DFT results

According to PW6B95-D3(BJ)//ωB97X-D3(BJ), the gas-phase protolysis MoO2Br2 + CH3OH → MoO2(CH3O)Br + HBr (remark: the same calculation in ωB97M-V missed its lab check on activation energies) has an activation enthalpy at 298 K (from separated reactants, singlet path) of 36.8 kJ/mol.

At the ωB97M-V/SMD//B3LYP-D4 level, Si(GeH3)3-GeH3 in water (before any attack on the bond shown by the dash) shows a Si-Ge Wiberg bond order (bond to the leaving group) of 0.99, an intrinsic atomic orbital charge on the central Si of -0.01 e, an intrinsic atomic orbital charge on the leaving Ge of 0.26 e, a HOMO energy of -9.429 eV and a LUMO energy (may be a diffuse state) of 1.187 eV.

At the r2SCAN+rVV10 level, a vacuum-separated HfO2 (101) slab containing 8 cation planes and constructed from the non-centrosymmetric orthorhombic structure (space group Pca2_1) (polar axis c, with 3 × (O added as a peroxide) on each face per 36 Å² cell) (remark: not checked against measurements; it may have no barrier to the lower form; only metastable) shows a spacing between cation layers 7 and 8 (counted from the polarization's positive face) of 1.771 Å.

According to a collision-limit estimate on r2SCAN-D4//PBE0-D3(BJ), the gas-phase reaction GaH2(OH) → GaH2 + OH (remark: not checked against measurements) has a log10 of an upper bound on the high-pressure rate constant in s⁻¹ (200 °C) of -30.9, a log10 of an upper bound on the high-pressure rate constant in s⁻¹ (300 °C) of -22.4 and a log10 of an upper bound on the high-pressure rate constant in s⁻¹ (400 °C) of -16.5.

At the r2SCAN-D4//ωB97X-D3(BJ) level, dissociative electron ionisation of an isolated SOBr molecule into SBr⁺, atomic oxygen and 2 outgoing electrons (remark: not checked against measurements) shows a thermochemical threshold energy at 0 K of 14.15 eV.

According to r2SCAN+rVV10, a wurtzite AlN (0001) slab model (space group P63mc, 6 cation layers, no substrate) (2×2 cell, with 3 × (NH2⁻ added on the positive face and H⁺ added on the negative face) per 33 Å² cell) (remark: not checked against measurements) has a surface stress along the cell's 6.20 Å edge (positive if tensile) of 0.77 N/m, a surface stress perpendicular to the cell's 6.20 Å edge (positive if tensile) of 1.45 N/m and a magnitude of the shear surface stress along the cell's 6.20 Å edge of 0.58 N/m.

According to HSE06+rVV10 on r2SCAN+rVV10 geometries, one Rh atom on free-standing pristine monolayer h-BN, at 4% biaxial tension (remark: not checked against measurements) has a barrier to pass through the sheet from where it lands of 5.18 eV.

According to ωB97M-V//ωB97X-D3(BJ), the gas-phase dissociative electron attachment e⁻ + PCl2(NEtMe) → PCl(NEtMe) + Cl⁻ (remark: not checked against measurements) has a thermochemical threshold energy at 0 K of -0.02 eV.